Computed values

Calculations on an As dopant on a Se site in SnSSe (P63mc) (biaxially strained by +1.6% in the ordered crystal's own (0001) plane, 1 out of 8) with rev-vdW-DF2 yield a total spin magnetic moment of the cell of 1 μB and a largest atomic spin magnetic moment of 0.209 μB.

Calculations on an ultrathin sheet of PtS2 (P-3m1) (4 layers thick) with PBE+D3(BJ) yield a cleaving energy of 0.61 J/m2.

With PBE0@PBE, we obtain for an ordered Ge0.25Si0.75(001) slab (P2/m) (slab thickness 6.7 Å, H-passivated) a CBM depth below vacuum of 2.94 eV.

With r2SCAN+SOC, we obtain for a Hg dopant on an In site in Ag6InSn (P4/mmm) (1-in-4 replacement) a DOS near E_F (about ±0.4 eV) of 0.293 states/eV per atom.

With DFT-PBE, we obtain for a B20 PtAl(001) slab (4.9 Å thin film) a surface energy of 1.38 J/m2.

With DFT-PBEsol, we obtain for Bi2MnFeO6 (R3) a V/N of 11.7 A^3/atom.

With DFT-PBEsol, we obtain for ordered In0.625Ga0.25Al0.125P (Pm) a V/N of 23.4 A^3/atom.

Calculations on Sr2MgMoO6 (I4/m) with DFT-PBEsol yield an orientationally averaged electronic relative permittivity ε_r,∞ of 4.865, an orientationally averaged refractive index in the long-wavelength limit of 2.206 and an optical anisotropy Δn (n_e − n_o) of 0.011.

With DFT-PBEsol, we obtain for a CdCrTe2(010) slab (R3m) (8.9 Å thin film) a magnetization M of 0.96 μB/atom.

Calculations on a neutral Zr vacancy defect (next to 6 N) in Zr5CN4 (C2/m) (30-atom supercell, elemental reference states) with optB88-vdW (remark: doubtful: it includes the strain energy of another functional's geometry) yield a defect formation energy of 3.29 eV.

Calculations on MgSiO3 (C2/m) with DFT-PBE yield a directional harmonic mean hole mass ⟨1/m_h*⟩⁻¹ of 2.721 m_0, a G_Hill of 79.36 GPa, a Hill Young's modulus E_H of 195.0 GPa, a Poisson's ratio (Voigt–Reuss–Hill average) of 0.229 and an aggregate compressional wave velocity V_P of 8.366 km s⁻¹. Experiment gives MgSiO3 (enstatite, Pbca) a Poisson's ratio of 0.22. Experiment gives MgSiO3 (perovskite, Pnma) a shear modulus of 184 GPa (isotropic aggregate value) and a longitudinal speed of sound of 10.94 km/s (298 K, isotropic average). Experiment gives MgSiO3 (phase not stated) a Young's modulus of 90 GPa (ceramic).

Calculations on an ordered Al0.5In0.25Ga0.25Te0.75Se0.25(010) slab (Immm) (8.8 Å thin film) with DFT-r2SCAN yield a workfunction of 4.37 eV.

Calculations on a LiAlS2(11-20) slab (R3m) (7.5 Å thin film) with vdW-DF-cx (remark: doubtful: it includes the strain energy of another functional's geometry) yield a surface energy of 0.55 J/m2.

With PBE+D3(BJ), we obtain for GaSbSe2Te (R3m) a heat of formation of -0.25 eV atom⁻¹.

With PW91, we obtain for ordered Mg0.5Zn0.5Te0.25Se0.75 (R3m) a calculated VBM–CBM gap of 0.50 eV.

With DFT-HSE06, we obtain for a Ge3SSeTe(11-20) slab (P3m1) (7.9 Å thin film) a CBM depth below vacuum of 3.86 eV.

With RPBE, we obtain for an ordered In0.5Ga0.5Te(11-20) slab (R-3m) (6.3 Å thin film) a workfunction of 4.15 eV.

With HSE06@PBE, we obtain for an ultrathin sheet of ordered InTe0.5Se0.5 (P3m1) (1L nanosheet) a calculated smallest valence-to-conduction band gap at the same k-point of 1.786 eV.

Calculations on a CsGaS2-mC16(001) slab (8.3 Å thin film) with PET-OMat-S+D3(BJ) (machine-learned potential) yield a surface energy of 0.50 J/m2.

Calculations on a Ge2Sb2Te5(010) slab (Cm) (6.0 Å thin film) with DFT-r2SCAN yield an ionization potential (IP) of 4.62 eV.

With DFT-PBE, we obtain for a neutral Ti vacancy defect (5-fold site) in ordered Ba0.5Sr0.5TiO3 (P4mm) (30-atom simulation cell) (remark: doubtful: the moment doesn't fit the electron count, so bands are partly filled on this k-mesh) a calculated widest gap in the density of states around E_F of 1.286 eV and a calculated ε(lowest unoccupied) − ε(highest occupied) of 0.000 eV. Experimentally, Ba0.5Sr0.5TiO3 (alloy, Pm-3m) has an optical gap of 3.96 eV (film).

With DFT-PBEsol, we obtain for the (100) surface of Co2Pd (Immm) (6.5 Å film) a workfunction of 4.49 eV.

With PET-OMat-S (machine-learned potential), we obtain for a ramsdellite MnO2(001) slab (Pnma) (7.0 Å thin film) (remark: not the ground state) a surface energy of 0.66 J/m2.

Calculations on a Pt dopant on a Ti site in CuTi2S4 (I41/amd) (1-in-8 replacement) with DFT-PBEsol yield a DOS near E_F (about ±0.4 eV) of 0.449 states/eV per atom.